First-principles data

Within one-shot HSE06 on r²SCAN+rVV10 orbitals and geometries, a polar o-phase (Pca21) HfO2 (110) film with 8 layers of metal ions and vacuum on both sides (polar axis c, at +3% biaxial strain, bare) (remark: not checked against measurements; the k-mesh can miss a band edge) is found to have an electron affinity (from the bulk band edge, mean of both faces) of 0.83 eV.

Within one-shot HSE06 on r²SCAN+rVV10 orbitals and geometries, a vacuum-separated Hf0.5Zr0.5O2 (211) slab containing 5 cation planes and constructed from the antipolar orthorhombic structure (space group Pbca) (indexed on a 10.0 × 5.2 × 5.1 Å cell, Hf and Zr in alternate planes, with 4 H2O taken up on each face per 90 Å² cell) (remark: not checked against measurements; sensitive to the arrangement of H; the k-mesh can miss a band edge) is found to have an electron affinity (from the bulk band edge, face with the higher vacuum level) of 1.85 eV and an electron affinity (from the bulk band edge, face with the lower vacuum level) of 1.48 eV.

Within r²SCAN+rVV10, a vacuum-separated ZrO2 (100) slab containing 6 cation planes and constructed from the antipolar orthorhombic structure (space group Pbca) (indexed on a 10.1 × 5.3 × 5.1 Å cell, with 2 HF taken up on each face per 27 Å² cell) (remark: not checked against measurements; sensitive to the arrangement of H; the k-mesh can miss a band edge) is found to have an electron affinity (from the bulk band edge, mean of both faces) of 3.68 eV.